At the hybrid DFT (HSE06) level, CaGa3Ir (#107) shows a calculated electronic band gap of 0.00 eV.